With r2SCAN meta-GGA, we obtain for an O atom (bonded to 2 In and 2 Ga; 3.44 Å from the defect) at interstitial H (charge -1; as a hydroxyl; nearest metals Zn at 2.2 Å, Zn at 2.3 Å, Ga at 2.4 Å, In at 2.7 Å and In at 3.0 Å) in non-crystalline InGaZnO₄ (remark: not checked against measurements; a learned potential made the glass; it may ionize in a larger cell; metals trap two of the electrons, and in HSE06 such forms are almost never as stable as charge +1; includes a lasting rearrangement of the glass; without the cell's charged background, about 0.2 eV higher per unit of positive charge; with the core hole its sign may differ) an initial-state O 1s binding-energy shift (relative to its element's mean in the defect-free film) of 0.17 eV and an initial-state O 1s binding-energy shift (relative to the same atom without the defect) of 0.27 eV.